Computed values

hexagonal lanthanum oxide, vacancy–vacancy defect pair (V_O–V_O), charge -2, spin 1, on the O site with 6 La at a mean 2.73 Å and the O site with 4 La at a mean 2.39 Å, about Cs symmetry, nucleus: La with 6 O at 2.38 to 2.85 Å, 3.69 Å from the atom with the most spin by PBEsol on HSE06 geometries (remark: hardly checked against measurements for such a metal; the orbital term is left out, and may be large; the isotropic part lacks core polarization) => ¹³⁹La Fermi contact hyperfine coupling 5.31 MHz, ¹³⁹La dipolar hyperfine term A_dip (A∥ = A_iso + 2A_dip) 3.80 MHz